First-principles data

[DFT (PBEsol)] trigonal ScTlGeF₆ [P312, trigonal]: calculated band gap = 4.29 eV
[HISS+SOC] rhombohedral CdPb₂Zn₂Se₅ (cadmium lead zinc selenide) [R3m, rhombohedral]: calculated band gap = 1.35 eV
[WC] BaCaMg [I4mm], -1% biaxial strain in the (110) plane (remark: doubtful: it relaxed to a cell whose proportions differ from the given one's by over 8%): calculated band gap = 0.00 eV
[TM] tetragonal Sr₂FeO₂F₂ [I4/mmm, tetragonal], ε_[110] = -1.2%, uniaxial: calculated band gap = 0.00 eV
[PBEsol+DMFT] orthorhombic intermetallic AgNi₅ [Pmmm, orthorhombic]: calculated band gap = 0.00 eV
[hybrid DFT (HSE06)] orthorhombic SrBr₂ (strontium bromide) [Pnma, orthorhombic]: calculated band gap = 5.62 eV
[hybrid DFT (HSE06)] tetragonal Na₂Bi₂O₂SSe [P4mm, tetragonal], ε_[001] = -0.75%, uniaxial: calculated band gap = 1.60 eV
[hybrid DFT (HSE06)] HfTiO4 [I41md]: calculated band gap = 4.02 eV [experimental value: HfTiO4 (orthorhombic, Pbcn): optical gap 3.42 eV (film, as deposited, indirect allowed transition, XPS Hf:Ti 0.48:0.52, optical absorption)]
[HISS+SOC] monoclinic Ca₂ZnC₃N₆ [C2/m, monoclinic], at 16 GPa: calculated band gap = 5.67 eV
[GLLB-SC] trigonal MgCd₃Hg₂S₆ (magnesium cadmium mercury sulfide) [P3m1, trigonal], ε_[11-20] = +1.6%, uniaxial: calculated band gap = 1.26 eV
[DD-RSH-CAM] cubic Rb₂PbZnF₆ (rubidium lead zinc fluoride) [Fm-3m, cubic], using the Rb₂CdZnF₆ cell parameters: calculated band gap = 7.56 eV
[hybrid DFT (HSE06)] TiMoCu6 [P4/mmm]: calculated band gap = 0.00 eV
[hybrid DFT (HSE06)] LuInSe2 [R3m]: calculated band gap = 1.06 eV
[DFT (PBEsol)] tetragonal AgCu₂SbTe₄ [I-42m, tetragonal], at 2 GPa: calculated band gap = 0.00 eV
[HISS] orthorhombic MgCr₂O₅ (magnesium chromium oxide) [Cmcm, orthorhombic], using the MgV₂O₅ cell parameters: calculated band gap = 0.00 eV
[hybrid DFT (HSE06)] monoclinic Na₃H₃I₂ClBr₃ [Cm, monoclinic]: calculated band gap = 4.56 eV
[hybrid DFT (HSE06)] trigonal LaGeTaO₆ [P-31c, trigonal]: calculated band gap = 5.31 eV
[hybrid DFT (HSE06)] B-V₂O₅ [C2/c, monoclinic], (010)-plane biaxial strain: +3%: calculated band gap = 2.56 eV [experimental value: unstrained V2O5 (Pmmn): band gap 2.2 eV]
[AM05] Mg2Zn3S5 [R3m], +2.25% shear strain between [1-100] and [11-20]: calculated band gap = 2.26 eV
[DFT (r2SCAN)] orthorhombic intermetallic Mg₃Y₆Cu₂Ni [Cmmm, orthorhombic], (010) in-plane biaxial strain of +1%, no out-of-plane cell relaxation: calculated band gap = 0.00 eV
[LDA (VWN)] trigonal CsLiCdS₂ (cesium lithium cadmium sulfide) [P3m1, trigonal]: calculated band gap = 1.32 eV
[evGW@r²SCAN] trigonal NaCaLaBr₆ (sodium calcium lanthanum bromide) [P3, trigonal]: calculated band gap = 7.11 eV
[rev-vdW-DF2] tetragonal intermetallic Pd₈Ag [I4/mmm, tetragonal]: calculated band gap = 0.00 eV
[hybrid DFT (HSE06)] orthorhombic SnGeC₂ [Cmmm, orthorhombic]: calculated band gap = 2.53 eV